* K12OS5 in P-62m: r2SCAN+rVV10 ΔEf -1.23 eV atom⁻¹
* Zn2Hf3N in Fd-3m: r2SCAN B0 121 GPa
* Ga6La4O15(100) surface in Ima2: r2SCAN+rVV10 χ (semilocal DFT) 2.76 eV, semilocal ionisation potential IP = E_vac − EV 6.45 eV
* CdK2H4 in Pnma: r2SCAN crystallographic density Dx 2.54 g/cm^3, formation energy with respect to competing phases -18 meV/atom, crystal binding energy relative to isolated atoms 1.97 eV atom⁻¹
* ReW3C4 in Fmm2: r2SCAN crystallographic density Dx 15.87 g/cm^3, formation energy with respect to competing phases 17 meV/atom, crystal binding energy relative to isolated atoms 7.87 eV atom⁻¹, electronic DOS g(EF) 0.18 per eV per atom
* Au2CuZr6(20-21) surface in P-62m: r2SCAN E_surf 1.63 J/m^2
* AgBa2O3 in Pbcm: HSE06 theoretical smallest direct band-gap energy Eg,dir 2.08 eV
* CaNdAlO4 in I4mm: HSE06 (remark: 4f moments left out) net spin moment 0.00 Bohr magnetons per atom
* Tc2TlO8 in P-1: r2SCAN+rVV10 shear modulus G 10 GPa, Young's modulus of elasticity 26 GPa
* Ti43Ga2O22 in P3m1: r2SCAN crystallographic density Dx 5.15 g/cm^3, formation energy with respect to competing phases 48 meV/atom, crystal binding energy relative to isolated atoms 5.96 eV atom⁻¹, electronic DOS g(EF) 0.31 per eV per atom
* Li6O2Te(10-11) surface in P-31m: DD-RSH-CAM, as a correction to r2SCAN ionisation energy of the most stable surface (DD-RSH-CAM) 5.58 eV, depth of the DD-RSH-CAM conduction band minimum below the vacuum level 0.83 eV
* Co2GeSb3 in Pm: r2SCAN ΔEf -0.01 eV atom⁻¹
* TiV4Ag in P4/nmm: r2SCAN maximum local magnetic moment 0.83 μB, magnetization 0.00 T, absolute DOS spin polarization at EF 0.00 %, energetic preference for ferromagnetism over the lowest-lying alternative ordering -13 meV per magnetic atom
* Al3Li in P63/mmc: r2SCAN shear modulus G 38 GPa, Young's modulus of elasticity 96 GPa
* Ti9S10 in P63/mmc: r2SCAN+rVV10 (remark: the magnetic order is undecided) net spin moment 0.00 Bohr magnetons per atom
* W2Ta2BaK3O12 in Pn-3m, neutral oxygen vacancy defect: r2SCAN vacancy-induced Δμ_tot 1.47 μB
* Zr2LiN3 in C2/c: r2SCAN volume 11.7 Å^3/atom
* BeGe20Si10N40 in Pm: r2SCAN theoretical band gap Eg 3.10 eV
* Al2CoCuO6 in R3: r2SCAN+U theoretical band gap Eg 1.35 eV
* LiSr3Ca2YMg11N12 in Cm: r2SCAN formation energy with respect to competing phases 27 meV/atom
* Ga2Li2Ge2Si10Se2S in P-3m1: r2SCAN+rVV10, for its lowest face specific surface energy 0.17 J/m^2
* Al2PtLi2 in R-3m: r2SCAN net spin moment 0.00 Bohr magnetons per atom
* AuAg2Ge in Pmmn: RPBE (remark: on (100)) DFT-RPBE potential of zero charge (pzc) -0.28 V, RPBE electric double-layer capacitance 15.5 μF/cm²
* Co2VNbSi2(101) surface in P-4m2, nonmagnetic calculation: r2SCAN (remark: may be polar) E_surf 2.52 J/m^2
* Sn5Ni3Co2Zr4Sc(20-1) surface in C2: r2SCAN E_surf 1.80 J/m^2
* CoVPo in F-43m: r2SCAN ΔEf 0.26 eV atom⁻¹
* TiHf3CsN5 in R3m: a learned potential, on a structure that the potential relaxed and DFT didn't volume after relaxation with a machine-learning interatomic potential instead of DFT 13.19 Å^3/atom, formation energy from a machine-learning potential on its own relaxed structure without DFT relaxation -1.534 eV atom⁻¹, MLIP energy above competing phases (MLIP-relaxed structure, no DFT relaxation) 77 meV/atom
* Pb2BF7(02-21) surface in R-3m: r2SCAN+rVV10 (remark: perhaps lowered by a distortion) E_surf 0.17 J/m^2
* NaScC2O6(10-14) surface in R-3: r2SCAN E_surf 0.58 J/m^2
* zircon-type CeSiO4(100) surface: r2SCAN (remark: with the H2O split) H2O adsorption energy at a metal or metalloid cation site -0.80 eV, cation-site adsorption energy of H2O relative to that of NH3 0.08 eV
* IrGe2 in Cmce: r2SCAN shear modulus G 66 GPa, Young's modulus of elasticity 174 GPa
* AlCu2MgSi3AsP8 in P-4: DD-r2SCANH with spin-orbit coupling theoretical band gap Eg 1.13 eV